DFT results

With HSE06, we obtain for an O_N center in Ta3N5 (tritantalum pentanitride) (Cmcm) (site 8f (3 × Ta, mean bond length 2.01 Å)) (remark: a further charge may be stable; this method missed its lab check) a highest stable charge state of 1 e and a lowest stable defect charge state of 0.00 e.